First-principles data

α-cristobalite SiO2(101) with 4.9 Q³ silanols/nm², Cl atom (in ClCrO2; bonded to Cr) of the adsorbed product of the step O-H* + CrO2Cl2 → O-CrO2Cl* + HCl, adsorbed at an areal density of 0.61/nm² / r²SCAN ΔSCF on r²SCAN+rVV10 geometries (remark: not checked against measurements; the product may have lower forms) / initial-state contribution to the Cl 2p3/2 core-level shift relative to Cl bonded to Cr in gas-phase CrO2Cl2 0.11 eV
clean Si0.5Ge0.5(100)-p(2×2) with buckled dimers, Cl atom (bonded to Ta; Cl-Ta 2.31 Å; one of 3 alike) of intact adsorbed TaCl5, adsorbed at an areal density of 0.82/nm² / r²SCAN ΔSCF on r²SCAN+rVV10 geometries (remark: not checked against measurements; one random arrangement of the alloy; partly dissociated, with a bond stretched by over 18%) / initial-state contribution to the Cl 2p3/2 core-level shift relative to Cl bonded to Ta in gaseous TaCl5, a mean over 5 such atoms -0.04 eV
monoclinic HfO2 (-111) surface after fluorination (18.3 × 10¹⁴ F atoms/cm²), Cl atom (in a molecule with no bond to the surface; bonded to 2 F) of intact adsorbed ClF3, adsorbed at an areal density of 0.76/nm² / r²SCAN ΔSCF on r²SCAN+rVV10 geometries (remark: not checked against measurements; the surface is metastable, as it has a lower form; partly dissociated, with a bond stretched by over 18%; a bond of the surface opens; functionals disagree widely) / Cl 2p3/2 binding-energy shift excluding final-state relaxation, relative to Cl coordinated to 3 F in gaseous ClF3 1.83 eV